First-principles data

cubic FeVSb, -2.4% biaxial strain in the (001) plane by PBEsol (remark: without LO-TO splitting) → highest zone-center phonon frequency 300 cm-1
monoclinic Ga2Ag2TeS3 (space group C2) by PBEsol → longitudinal speed of sound in a polycrystal 4.117 km/s, transverse speed of sound in a polycrystal 1.913 km/s, elastic Debye temperature 225.8 K
monoclinic SnGeSe4 (space group C2), -1% uniaxial strain along [100] by r2SCAN (remark: without LO-TO splitting) → highest zone-center phonon frequency 282 cm-1
tetragonal Ta-Zn-Al compound TaZnAl2 (space group I4/mmm) by PBEsol → density of states within about 0.2 eV of the Fermi level 0.402 states/eV per atom, mean Fermi velocity 4.786 10⁵ m/s, shear modulus (Hill average) 90.55 GPa, Young's modulus (Hill average) 223.5 GPa, elastic constant C11 214.8 GPa, elastic constant C12 142.1 GPa